[HSE06] elemental silicon, Al at a substitutional site paired with S at a substitutional site, charge 0, spin 1/2, about Cs symmetry, nucleus: S with 2 Si at 2.30 Å and 1 Al at 2.43 Å, part of the defect, 2.76 Å from the atom with the most spin (remark: the isotropic part lacks core polarization): ³³S hfcc a_iso = 174 MHz, ³³S anisotropic hf interaction constant b (A_parallel = a_iso + 2b) = 2.27 MHz